Calculated properties

Calculations on the recoil ejection of SiBr from the surface of H-terminated Si(100)-(2×1) (initially one H per dimer atom) with 5.1 H atoms per nm² replaced by Br (1.18 nm² cell, 0 K, one simulation of a 17.54 eV kick along the outward normal to the whole SiBr unit, which is anchored by 3 Si-Si bonds and whose Si sits 2.08 Å below the top atom) with r2SCAN molecular dynamics yield a ΔE_pot(t = 76.58 fs) of 8.44 eV, a ΔE_pot(t = 89.65 fs) of 9.00 eV and a ΔE_pot(t = 102.85 fs) of 9.09 eV. Calculations on the recoil ejection of W from the surface of clean W(110) surface after addition of 3.5 H/nm² (W kicked along the outward surface normal with 11.21 eV, bonded by 10 W-W and 1 W-H bonds, 1.06 Å beneath the topmost atom, 0.85 nm² supercell, T = 0 K, single trajectory) with r2SCAN molecular dynamics yield a ΔE_pot(t = 16.19 fs) of 1.20 eV, a ΔE_pot(t = 31.59 fs) of 2.70 eV, a ΔE_pot(t = 49.19 fs) of 4.37 eV, a ΔE_pot(t = 68.99 fs) of 6.14 eV, a ΔE_pot(t = 94.83 fs) of 7.78 eV and a ΔE_pot(t = 124.83 fs) of 9.00 eV.